Computed values

[r2SCAN shifted to the HSE06 gap] Li3PtRh3O8 [R-3m]: refractive index at 589 nm (across c) = 2.63, refractive index at 589 nm (along c) = 2.24
[r2SCAN+rVV10] TlYP2Se6 [P21]: energy of formation = -0.8 eV per atom
[DFT (r2SCAN)] Mg3Au2Zn2 [Cmmm]: interband ε2 (3 eV) = 7.6, interband ε2 (5 eV) = 2.7
[r2SCAN+rVV10] C12H11FO4S [P-1]: mean Bader basin volume (C) = 9.5 Å³, mean Bader basin volume (H) = 6.0 Å³, mean Bader basin volume (O) = 16.2 Å³, mean Bader basin volume (S) = 16.8 Å³, mean Bader basin volume (F) = 16.3 Å³
[DFT (r2SCAN)] Rb2B4O5(OH)4·H2O [P-1]: nearest neighbours (H–O) = 0.97 Å, nearest neighbours (B–O) = 1.36 Å, nearest neighbours (Rb–O) = 2.86 Å
[DFT (r2SCAN)] YThAl6 [P-6m2]: resistivity times mean free path along worst axis = 60.0 ×10⁻¹⁶ Ω m²
[DFT (r2SCAN)] half-Heusler DyNiSb: mean Bader basin volume (Dy) = 16.6 Å³, mean Bader basin volume (Ni) = 16.4 Å³, mean Bader basin volume (Sb) = 29.8 Å³
[r2SCAN+U] BaMn3(BO3)4 [R32]: quadrupole coupling size (Mn) = 53.1 MHz, highest NQR line (Mn) = 15.9 MHz